First-principles data

Task: estimate the PBEsol ΔSCF on HSE06 geometries result for an O atom (bonded to 2 Zr at 2.05 to 2.18 Å and 1 Hf at 2.06 Å; 2.5 Å from the defect's centre; 2.9 Å into the orthorhombic Hf0.5Zr0.5O2 from the interface) at an O vacancy (charge -2; 1.8 Å into the orthorhombic Hf0.5Zr0.5O2 from the interface) in a stack of o-Hf0.5Zr0.5O2(100)/a-SiO2 heterostructure (remark: atoms' shifts narrowly missed their lab check; one small model of the interface; the alloy is an ordered stand-in).
Answer: core-level O 1s binding-energy shift (relative to the mean line inside the orthorhombic Hf0.5Zr0.5O2 without the defect) -0.59 eV, initial-state part of the O 1s shift (relative to the mean line inside the orthorhombic Hf0.5Zr0.5O2 without the defect) -0.49 eV and final-state (screening) part of the O 1s shift (relative to the mean line inside the orthorhombic Hf0.5Zr0.5O2 without the defect) -0.10 eV

Task: estimate the HSE06 ΔSCF on r2SCAN geometries result for a Zn atom (neighbours O at 1.89, 2.01 and 2.10 Å; H at 1.66 Å; nearest metal Ga at 3.02 Å; 1.66 Å from the defect) at an O vacancy holding one H (charge -1; as H on metal; the missing O was bonded to 1 Ga and 2 Zn; nearest metals Ga at 1.8 Å, Zn at 2.1 Å, In at 2.5 Å, Zn at 3.0 Å and Zn at 3.4 Å) in amorphous form of InGaZnO4 (remark: not checked against measurements; a learned potential made the glass; metals trap two of the electrons, and in HSE06 such forms are almost never as stable as charge +1; includes a lasting rearrangement of the glass; without the cell's charged background, about 0.2 eV higher per unit of positive charge).
Answer: core-level Zn 2p binding-energy shift (relative to its element's mean in the defect-free film) 0.52 eV

Q: What does B2GP-PLYP-D3(BJ)//ωB97X-D3(BJ) give for the gas-phase dissociative electron attachment e⁻ + InCl(AsH3) → In(AsH3) + Cl⁻ (remark: not checked against measurements)?
A: The thermochemical threshold energy at 0 K is 0.98 eV.

Q: What does HSE06-D3(BJ)//r2SCAN+rVV10 give for α-AlF3(01-12), six-coordinated site (periodic surface cell, 1.92 nm² in area)?
A: The highest occupied level of the slab (relative to vacuum) is -11.37 eV and the lowest unoccupied level of the slab (relative to vacuum) is -3.17 eV.

Task: estimate the r2SCAN on r2SCAN+rVV10 geometries result for a cubic-derived (Fm-3m) HfO2 (111) film with 5 layers of metal ions and vacuum on both sides (at -1.5% biaxial strain, bare, held to its symmetry) (remark: not checked against measurements).
Answer: energy of the equally strained crystal that it was cut from relative to the bulk monoclinic (P21/c) phase without strain 252.9 meV per cation

Task: estimate the RPBE//rev-vdW-DF2 result for cyclo[CH2CH2CH2CHCH] adsorbed on Sc/Si-terminated ScSi(010) (axes c < a < b) (remark: the same calculation in rev-vdW-DF2 missed its lab check; the program warned about an electronic state).
Answer: adsorption energy (negative if bound) 0.06 eV and formation energy (against CH4(g) and H2(g)) 5.43 eV

Task: estimate the r2SCAN+rVV10 result for the reaction H2S → SH* + H* (dissociative adsorption) on fully dehydroxylated α-quartz SiO2(0001) surface terminated by siloxane bridges (simulation box cross-sectional area: 1.44 nm2) (remark: this method missed its lab check on barriers; may be largely strain; the products lie above the transition state; the saddle covers only part of the step; the saddle may be that of another motion).
Answer: activation barrier (from the adsorbed state) 2.25 eV and transition-state energy (relative to the separated reactants) 2.07 eV

Q: What does RPBE on rescaled r2SCAN geometries give for a free-standing [100] NW (diameter 0.44 nm) of molybdenum (Im-3m) (3-atom repeat unit) (remark: partly reconstructed from the ideal cut)?
A: The density of states at the Fermi level is 0.662 states/(eV atom).